Simulation summary

[r2SCAN + SOC] BaPd(PO4)2 in C2/m, conduction electrons (remark: The undoped crystal's own electrons and holes change the coefficient by 10 μV/K or more up to 10¹⁸ per cm³ at 900 K, and the second set's often at heavier doping and lower temperature too. Those values hang on the gap, and on giving electrons and holes the same relaxation time. r2SCAN usually makes a gap too narrow. HSE06 gives these bands a gap of 2.62 eV): maximum power factor divided by relaxation time at 300 K = 18 ×10¹⁰ W/(m K² s), maximum power factor divided by relaxation time at 600 K = 30 ×10¹⁰ W/(m K² s), maximum power factor divided by relaxation time at 900 K = 35 ×10¹⁰ W/(m K² s)
[r2SCAN+rVV10] BaAg4Br6 in I-42m (remark: has imaginary modes; without LO-TO splitting): highest Γ-point phonon frequency = 181 cm⁻¹
[DFT-r2SCAN] ZnTaO3F in P-1: SOC-corrected cohesive energy = 5.77 eV/atom
[DFT-r2SCAN] AgSnO(AsO4) in C2/c: static relative permittivity = 10.2
[r2SCAN+U] CrSiF6 in P-1: NN Si–F separation = 1.66 Å, NN Cr–F separation = 2.01 Å
[DFT-r2SCAN] Nd2Ru2O7 in Fd-3m (remark: 4f levels left out): calculated band gap E_g = 0.13 eV
[DFT-r2SCAN] AuSbO3 in C2/m, at 300 K: a-axis κ_ph within one 100 nm crystallite = 9.4 W/(m·K), lattice thermal conductivity along the b axis within a single 100 nm grain = 6.2 W/(m·K), intragranular κ_lat along the c axis (grain size 100 nm) = 9.2 W/(m·K)
[DFT-r2SCAN] VNiSi in Pnma: average vibrational frequency of the vanadium atoms = 225 cm⁻¹, average vibrational frequency of the nickel atoms = 227 cm⁻¹, average vibrational frequency of the silicon atoms = 363 cm⁻¹
[DFT-HSE06] chalcopyrite CuGaS2 in I-42d, Cu 2p3/2 core level: binding energy with respect to the top of the valence band = 929.52 eV
[DFT-r2SCAN] α-CsReO4 (remark: has imaginary modes): ion-clamped dielectric constant = 2.52, real part of the refractive index = 1.59, linear birefringence = 0.006, below-gap reflectance = 0.052, electronic polarizability volume = 10.4 Å³ per formula unit, highest infrared-active longitudinal optical mode frequency = 972 cm⁻¹
[HSE06 + SOC] Ba3NF3 in P21/m, p-type conduction: absolute Seebeck coefficient S(T = 300 K) at doping level N = 1e+18 cm⁻³ = 722 μV/K, absolute Seebeck coefficient S(T = 300 K) at doping level N = 1e+19 cm⁻³ = 524 μV/K, absolute Seebeck coefficient S(T = 300 K) at doping level N = 1e+20 cm⁻³ = 326 μV/K, absolute Seebeck coefficient S(T = 300 K) at doping level N = 1e+21 cm⁻³ = 135 μV/K
[HSE06 + SOC] SnP3O9 in P312, p-type conduction (remark: The holes are so heavy that they may hop rather than move in bands, which the calculation assumes): absolute Seebeck coefficient S(T = 600 K) at doping level N = 1e+18 cm⁻³ = 730 μV/K, absolute Seebeck coefficient S(T = 600 K) at doping level N = 1e+19 cm⁻³ = 531 μV/K, absolute Seebeck coefficient S(T = 600 K) at doping level N = 1e+20 cm⁻³ = 331 μV/K, absolute Seebeck coefficient S(T = 600 K) at doping level N = 1e+21 cm⁻³ = 114 μV/K
[DFT-r2SCAN] YMgRh4In2 in P4/mmm: 298 K rms displacement ⟨u_c²⟩^(1/2) of indium atoms = 0.071 Å, rms vibrational amplitude of indium in a direction perpendicular to c at 298 K = 0.069 Å
[DFT-HSE06] Zn(BF4)2 in C2/c: ion-clamped dielectric constant = 1.87, real part of the refractive index = 1.37, linear birefringence = 0.040, below-gap reflectance = 0.024, electronic polarizability volume = 6.72 Å³ per formula unit
[r2SCAN+rVV10] suredaite (PbSnS3): Pb RMS displacement per axis at 298 K = 0.127 Å, Sn RMS displacement per axis at 298 K = 0.098 Å, S RMS displacement per axis at 298 K = 0.102 Å
[r2SCAN and HSE06] AuRhF6 in R-3: band center of the strongest IR absorption = 525 cm⁻¹, IR intensity of the most intense mode = 797 km/mol, total intensity of the IR-active modes = 1655 km/mol, highest infrared-active longitudinal optical mode frequency = 554 cm⁻¹
[r2SCAN+rVV10] ordered GaSb0.75As0.25 in P-43m, at T = 300 K: κ_ph = 26 W/(m·K), isotopically pure κ_ph = 26 W/(m·K), lattice thermal conductivity at a grain size of 100 nm = 9.1 W/(m·K), lattice component of thermal diffusivity = 18 mm²/s, C_V per unit volume = 1.46 MJ/(m³ K), heat-capacity-weighted anharmonic phonon linewidth as a percentage of frequency = 0.55 [expt.: GaSb0.75As0.25 (alloy, F-43m): thermal conductivity = 0.058 W/(cm K) (ceramic, 300 K, total, hot pressed)]
[DFT-r2SCAN] K4Hf5O12 in P-3m1, at T = 300 K: κ_ph = 4.1 W/(m·K), isotopically pure κ_ph = 4.1 W/(m·K), lattice thermal conductivity at a grain size of 100 nm = 3.1 W/(m·K), lattice component of thermal diffusivity = 1.7 mm²/s, C_V per unit volume = 2.36 MJ/(m³ K), heat-capacity-weighted anharmonic phonon linewidth as a percentage of frequency = 2.8
[DFT-r2SCAN] YNiC in P42/mmc: E_f = -0.47 eV/atom
[r2SCAN+rVV10] AlSiAsS in P3m1: Al RMS displacement per axis at 298 K = 0.105 Å, Si RMS displacement per axis at 298 K = 0.102 Å, As RMS displacement per axis at 298 K = 0.103 Å, S RMS displacement per axis at 298 K = 0.105 Å
[DFT-r2SCAN] Ca3Al2(SeO3)6 in R-3c, at T = 600 K: κ_ph = 1.8 W/(m·K), isotopically pure κ_ph = 1.8 W/(m·K), lattice thermal conductivity at a grain size of 100 nm = 1.5 W/(m·K), lattice component of thermal diffusivity = 0.64 mm²/s, C_V per unit volume = 2.79 MJ/(m³ K), heat-capacity-weighted anharmonic phonon linewidth as a percentage of frequency = 4.0
[DFT-r2SCAN] TaNbO5 in Pnma (remark: has imaginary modes; without LO-TO splitting): highest Γ-point phonon frequency = 1021 cm⁻¹
[r2SCAN+U] Ca3Cr2O7 in Cmc21: high-frequency edge of the phonon DOS = 800 cm⁻¹, DOS-weighted average phonon frequency ω_av = 349 cm⁻¹, Debye temperature θ_D from the average phonon frequency = 670 K, largest phonon band gap = 18 cm⁻¹, energy of zero-point lattice vibrations = 64.9 meV atom⁻¹, heat capacity per unit mass at constant volume and 298 K = 0.692 J/(g K)
[DFT-r2SCAN] K2MoO4 in C2/m: average vibrational frequency of the potassium atoms = 125 cm⁻¹, average vibrational frequency of the molybdenum atoms = 287 cm⁻¹, average vibrational frequency of the oxygen atoms = 406 cm⁻¹
[r2SCAN+rVV10] Zn4Te3Se in P-43m: heat capacity per unit mass at constant volume and 298 K = 0.265 J/(g K)
[DFT-r2SCAN] PrAu2Si2 in I4/mmm (remark: without LO-TO splitting): highest Γ-point phonon frequency = 422 cm⁻¹
[DFT-r2SCAN] Ag2O3 in Fdd2, at T = 600 K: κ_ph = 10 W/(m·K), isotopically pure κ_ph = 10 W/(m·K), lattice thermal conductivity at a grain size of 100 nm = 6.8 W/(m·K), lattice component of thermal diffusivity = 3.4 mm²/s, C_V per unit volume = 3.09 MJ/(m³ K), heat-capacity-weighted anharmonic phonon linewidth as a percentage of frequency = 1.3
[r2SCAN+rVV10 and r2SCAN] K6HgSe4 in P63mc: Fröhlich polaron constant α of conduction electrons = 1.80, electron polaron binding energy = 38 meV, electron-polaron mass m_pol = 0.44 m0, hole Fröhlich parameter α_h = 4.39, binding energy of the hole polaron = 97 meV, mean longitudinal optical phonon energy = 21 meV
[DFT-HSE06] Tl4PbI6 in Pbam: ion-clamped dielectric constant = 6.07, real part of the refractive index = 2.46, linear birefringence = 0.008, below-gap reflectance = 0.178, electronic polarizability volume = 64.1 Å³ per formula unit
[DFT-r2SCAN] LiCa3SbO6 in R-3c: vibrational Helmholtz energy A_vib at 50 K = 60 meV atom⁻¹, vibrational Helmholtz energy A_vib at 100 K = 59 meV atom⁻¹, vibrational Helmholtz energy A_vib at 200 K = 49 meV atom⁻¹, vibrational Helmholtz energy A_vib at 298 K = 31 meV atom⁻¹, vibrational Helmholtz energy A_vib at 600 K = -61 meV atom⁻¹, vibrational Helmholtz energy A_vib at 1000 K = -239 meV atom⁻¹
[DFT-r2SCAN] CsLiCrO4 in P21/c: vibrational Helmholtz energy A_vib at 50 K = 68 meV atom⁻¹, vibrational Helmholtz energy A_vib at 100 K = 64 meV atom⁻¹, vibrational Helmholtz energy A_vib at 200 K = 49 meV atom⁻¹, vibrational Helmholtz energy A_vib at 298 K = 26 meV atom⁻¹, vibrational Helmholtz energy A_vib at 600 K = -80 meV atom⁻¹, vibrational Helmholtz energy A_vib at 1000 K = -274 meV atom⁻¹
[HSE06 + SOC] YAuO2 in R-3m, conduction electrons: maximum power factor divided by relaxation time at 300 K = 11 ×10¹⁰ W/(m K² s), maximum power factor divided by relaxation time at 600 K = 29 ×10¹⁰ W/(m K² s), maximum power factor divided by relaxation time at 900 K = 51 ×10¹⁰ W/(m K² s)